Simulation summary

According to r2SCAN meta-GGA, the (010) surface of YPt2In (P21/m) (10.9 Å film) has a computed band-gap energy of 0.00 eV.
At the r2SCAN meta-GGA level, the (11-20) surface of Ru2Ni3Cu2 (R3m) (6.4 Å film) shows a computed band-gap energy of 0.00 eV.
According to DFT-LDA, the (10-10) facet of CaLa2Te3 (P-3m1, #164) (3.9 Å film) has a computed band-gap energy of 0.00 eV.
At the HSE06 hybrid DFT level, the (100) facet of Ge3RhSr (I4mm, #107) (8.8 Å film) shows a computed band-gap energy of 0.00 eV.
At the HISS level, Ni6Cu2SnPb11 (Pm) shows a computed band-gap energy of 0.00 eV.
According to HSE03, the (001) facet of NbRh (P2/m, #10) (11.3 Å film) has a computed band-gap energy of 0.00 eV. When bulk NbRh (phase not stated) is measured, the band gap is 0 eV (a metal, no gap).
According to r2SCAN meta-GGA, the (100) surface of Ni4Zn3Ge (I4/mmm) (9.6 Å film) has a computed band-gap energy of 0.00 eV.
At the r2SCAN meta-GGA level, the (010) facet of HRbS (P21/m, #11) (15.1 Å film) shows a computed band-gap energy of 3.54 eV.
According to HSE06 hybrid DFT, the (100) facet of Cd2SSe (Pmmn, #59) (5.8 Å film) has a computed band-gap energy of 0.00 eV.
At the HSE06+D3(BJ) level, a freestanding sheet of S5SeTa2W (Cm, #8) (1 layer) shows a computed band-gap energy of 0.00 eV.
According to DFT (PBEsol), Ag3Ba2Ga4Pd (P-4m2, #115) has a computed band-gap energy of 0.00 eV.
At the HSE06 hybrid DFT level, the (100) facet of La2Ni3Si2 (C2/m, #12) (9.5 Å film) shows a computed band-gap energy of 0.00 eV.
According to DFT (PBEsol), Mg2Pd5Ag5 (C2/m) has a computed band-gap energy of 0.00 eV.
According to WC, As4BeGe2Zn (I-42m, #121) has a computed band-gap energy of 0.00 eV.
At the GW (G₀W₀@PBEsol) level, the (11-20) facet of As2BaLi4 (R-3m, #166) (11.1 Å film) shows a computed band-gap energy of 1.79 eV.
According to HSE06 hybrid DFT, Pb2SnSrTe4 (P4/mmm, #123) has a computed band-gap energy of 1.12 eV.
At the HSE06 hybrid DFT level, the (11-20) facet of ScSe (P-6m2, #187) (5.4 Å film) shows a computed band-gap energy of 0.00 eV.
At the HSE06+D3 level, a freestanding sheet of GaSe2 (P-1, #2) (2 layers) shows a computed band-gap energy of 1.52 eV.
According to HSE06 hybrid DFT, the (100) facet of As2O2Sr2Zn3 (I4/mmm, #139) (6.1 Å film) has a computed band-gap energy of 1.00 eV.
According to r2SCAN meta-GGA, the (001) surface of NaIBr3 (P-1) (16.1 Å film) has a computed band-gap energy of 1.98 eV.
According to HSE06 hybrid DFT, a (10-10) film of RhPdAs (about 11 Å thick (on the ordered crystal's own axes)) has a computed band-gap energy of 0.00 eV.
According to HSE06 hybrid DFT, a (10-10) film of MgPd3Cu2 (about 7 Å thick ({211} on the underlying cubic axes), with Au for the outermost Cu) has a computed band-gap energy of 0.00 eV.
At the HSE06 hybrid DFT level, the (100) facet of As4Ga5Sb (I-4, #82) (13.6 Å film) shows a computed band-gap energy of 1.55 eV.
According to DFT-LDA, PdPt2Ti2 (P4/mbm, #127) has a computed band-gap energy of 0.00 eV.
At the HSE06 hybrid DFT level, the (001) surface of BiBO3 (P21/c) (7.9 Å film) shows a computed band-gap energy of 4.74 eV.
At the r2SCAN meta-GGA level, the (010) facet of Ag2GeHgSe3Te (Cm, #8) (8.4 Å film) shows a computed band-gap energy of 1.46 eV.
At the HSE06 hybrid DFT level, the (110) facet of AgHfInPd (F-43m, #216) (4.7 Å film) shows a computed band-gap energy of 0.00 eV.
According to r2SCAN meta-GGA, the (11-20) surface of Co3Cu4 (R3m) (3.7 Å film) has a computed band-gap energy of 0.00 eV.
At the HSE06 hybrid DFT level, the (110) facet of AlF6NaTl2 (Fm-3m, #225) (11.7 Å film) shows a computed band-gap energy of 5.17 eV.
At the DFT (PBEsol) level, the (10-10) facet of Mo3W5 (R32, #155) (8.2 Å film) shows a computed band-gap energy of 0.00 eV.
According to DFT (PBEsol), CuIn5 (I4/mcm, #140) has a computed band-gap energy of 0.00 eV.
According to DFT (PBEsol), the (100) facet of ClNiO3Sr2 (P4/nmm, #129) (3.8 Å film) has a computed band-gap energy of 0.00 eV.